Computed values

With r2SCAN, we obtain for O<sub>5</sub>SrZr<sub>2</sub> (P2<sub>1</sub>/c, #14) a calculated minimum direct energy gap of 3.94 eV. With HSE06, we obtain for Cr<sub>4</sub>GaNaS<sub>8</sub> (F-43m, #216) a calculated E<sub>g</sub> of 2.21 eV. With r2SCAN, we obtain for Cr<sub>5</sub>N<sub>4</sub>Zn (Cmcm, #63) a magnetic moment per atom of 0.00 Bohr magnetons per atom. Calculations on CuFeMnO<sub>3</sub> (P2<sub>1</sub>/m, #11) with r2SCAN yield a calculated minimum direct energy gap of 0.38 eV. With r2SCAN+rVV10, we obtain for AgBi<sub>4</sub>GaSn<sub>2</sub> (Cm, #8) a decomposition energy (negative if stable) of 19 meV/atom. With revTPSS, we obtain for AlFe<sub>8</sub>Hf<sub>2</sub>Ta (P-4m2, #115) a magnetic moment per atom of 1.09 Bohr magnetons per atom. With r2SCAN, we obtain for CrFeNi<sub>2</sub> (P4/mmm, #123) a magnetic moment per atom of 0.00 Bohr magnetons per atom. Calculations on BaGe<sub>2</sub> (P-3m1, #164) (start: HSE06) with G₀W₀@HSE06 with spin-orbit coupling yield a class margin from G₀W₀ quasiparticle energies of 0.40 eV, an E<sub>inv</sub> (G0W0, negative for inverted bands) of -2.04 eV and a persistent inversion energy in the single-shot GW approximation of -0.40 eV.